When Cu/Mg(0001) (single adatom, B step, triangular microfacet) is calculated with transition-state theory on r2SCAN+rVV10 (remark: this method missed its lab check on barriers; the adatom is metastable, as it's lower once it enters or rearranges the surface), the per-path rate constant for interlayer hopping down the step at 25 °C is 390000 s⁻¹, the per-path rate constant for interlayer hopping down the step at 100 °C is 9.1e+06 s⁻¹, the per-path rate constant for interlayer hopping down the step at 250 °C is 3.3e+08 s⁻¹ and the per-path rate constant for interlayer hopping down the step at 400 °C is 2.4e+09 s⁻¹.
When Zn/Cu(111) (single adatom, B step, triangular microfacet) is calculated with transition-state theory on PBEsol with r2SCAN+rVV10's prefactor (remark: the same calculation in r2SCAN+rVV10 missed its lab check on barriers), the per-path rate constant for interlayer hopping down the step at 25 °C is 4.2e+07 s⁻¹, the per-path rate constant for interlayer hopping down the step at 100 °C is 3.7e+08 s⁻¹, the per-path rate constant for interlayer hopping down the step at 250 °C is 4.4e+09 s⁻¹ and the per-path rate constant for interlayer hopping down the step at 400 °C is 1.7e+10 s⁻¹.
When Mg/Hf(0001) (single adatom, B step, triangular microfacet) is calculated with transition-state theory on r2SCAN+rVV10 with PBEsol's prefactor (remark: this method missed its lab check on barriers; the slab's magnetism may be an artefact), the per-path rate constant for interlayer hopping down the step at 25 °C is 0.070 s⁻¹, the per-path rate constant for interlayer hopping down the step at 100 °C is 39 s⁻¹, the per-path rate constant for interlayer hopping down the step at 250 °C is 53000 s⁻¹ and the per-path rate constant for interlayer hopping down the step at 400 °C is 2.9e+06 s⁻¹.
We ran transition-state theory on RPBE with PBEsol's prefactor on Ag/Zr(0001) (single adatom, B step, triangular microfacet) (remark: the same calculation in r2SCAN+rVV10 missed its lab check on barriers; the program warned about an electronic state; the slab's magnetism may be an artefact) and found that its per-path rate constant for interlayer hopping down the step at 25 °C is 3000 s⁻¹, its per-path rate constant for interlayer hopping down the step at 100 °C is 170000 s⁻¹, its per-path rate constant for interlayer hopping down the step at 250 °C is 1.7e+07 s⁻¹ and its per-path rate constant for interlayer hopping down the step at 400 °C is 2.1e+08 s⁻¹.
When Mn/Pt(111) (single adatom, B step, triangular microfacet) is calculated with transition-state theory on RPBE with PBEsol's prefactor (remark: the same calculation in r2SCAN+rVV10 missed its lab check on barriers), the per-path rate constant for interlayer hopping down the step at 25 °C is 130000 s⁻¹, the per-path rate constant for interlayer hopping down the step at 100 °C is 3.9e+06 s⁻¹, the per-path rate constant for interlayer hopping down the step at 250 °C is 1.8e+08 s⁻¹ and the per-path rate constant for interlayer hopping down the step at 400 °C is 1.5e+09 s⁻¹.
When a single Au adatom at an A step (with a square microfacet) of Zn(0001) is calculated with transition-state theory on PBEsol with r2SCAN+rVV10's prefactor (remark: the same calculation in r2SCAN+rVV10 missed its lab check on barriers; only a scale, as the barrier is under 3 kT), the per-path rate constant for interlayer hopping down the step at 25 °C is 1.5e+11 s⁻¹, the per-path rate constant for interlayer hopping down the step at 100 °C is 2.3e+11 s⁻¹, the per-path rate constant for interlayer hopping down the step at 250 °C is 3.6e+11 s⁻¹ and the per-path rate constant for interlayer hopping down the step at 400 °C is 4.7e+11 s⁻¹.
When a Mo monomer at a close-packed step on Nb(110) is calculated with transition-state theory on r2SCAN+rVV10 with PBEsol's prefactor (remark: this method missed its lab check on barriers; the adatom is metastable, as it's lower once it enters or rearranges the surface; the slab's magnetism may be an artefact), the per-path rate constant for interlayer hopping down the step at 25 °C is 2.3e-16 s⁻¹, the per-path rate constant for interlayer hopping down the step at 100 °C is 9.5e-11 s⁻¹, the per-path rate constant for interlayer hopping down the step at 250 °C is 0.00024 s⁻¹ and the per-path rate constant for interlayer hopping down the step at 400 °C is 0.85 s⁻¹.
When a Mg monomer at a close-packed step on Ir(100) is calculated with transition-state theory on RPBE with r2SCAN+rVV10's prefactor (remark: the same calculation in r2SCAN+rVV10 missed its lab check on barriers), the per-path rate constant for interlayer hopping down the step at 25 °C is 0.0037 s⁻¹, the per-path rate constant for interlayer hopping down the step at 100 °C is 4.2 s⁻¹, the per-path rate constant for interlayer hopping down the step at 250 °C is 13000 s⁻¹ and the per-path rate constant for interlayer hopping down the step at 400 °C is 1.1e+06 s⁻¹.
We ran transition-state theory on PBEsol on a Zr monomer at a close-packed step on Ta(110) (remark: the same calculation in r2SCAN+rVV10 missed its lab check on barriers) and found that its per-path rate constant for interlayer hopping down the step at 25 °C is 3.3e-15 s⁻¹, its per-path rate constant for interlayer hopping down the step at 100 °C is 8.2e-10 s⁻¹, its per-path rate constant for interlayer hopping down the step at 250 °C is 0.0011 s⁻¹ and its per-path rate constant for interlayer hopping down the step at 400 °C is 2.9 s⁻¹.
We ran transition-state theory on PBEsol with r2SCAN+rVV10's prefactor on Ni/Au(111) (single adatom, B step, triangular microfacet) (remark: the same calculation in r2SCAN+rVV10 missed its lab check on barriers; the adatom is metastable, as it's lower once it enters or rearranges the surface) and found that its per-path rate constant for interlayer hopping down the step at 25 °C is 81 s⁻¹, its per-path rate constant for interlayer hopping down the step at 100 °C is 11000 s⁻¹, its per-path rate constant for interlayer hopping down the step at 250 °C is 2.9e+06 s⁻¹ and its per-path rate constant for interlayer hopping down the step at 400 °C is 6.6e+07 s⁻¹.
When a single Mo adatom at a B step (with a triangular microfacet) of fcc Co(111) is calculated with transition-state theory on RPBE (remark: the same calculation in r2SCAN+rVV10 missed its lab check on barriers; the adatom is metastable, as it's lower once it enters or rearranges the surface; functionals disagree on its spin), the per-path rate constant for interlayer hopping down the step at 25 °C is 0.28 s⁻¹, the per-path rate constant for interlayer hopping down the step at 100 °C is 130 s⁻¹, the per-path rate constant for interlayer hopping down the step at 250 °C is 130000 s⁻¹ and the per-path rate constant for interlayer hopping down the step at 400 °C is 6.3e+06 s⁻¹.
We ran transition-state theory on PBEsol with r2SCAN+rVV10's prefactor on In/Al(111) (single adatom, B step, triangular microfacet) (remark: the same calculation in r2SCAN+rVV10 missed its lab check on barriers) and found that its per-path rate constant for interlayer hopping down the step at 25 °C is 1.2e+09 s⁻¹, its per-path rate constant for interlayer hopping down the step at 100 °C is 4.2e+09 s⁻¹ and its per-path rate constant for interlayer hopping down the step at 250 °C is 1.7e+10 s⁻¹.